Simulation summary

A-lanthana, Sb_La center, N↑ − N↓ equivalent to 0 μB at q = 0 and 1 μB at q = -1
functional: DFT-HSE06
remark: one charge is never the lowest (negative U); such energies were too low in their lab check
E_abs for electron photoemission to the conduction band from q = -1 (vertical): 2.71 eV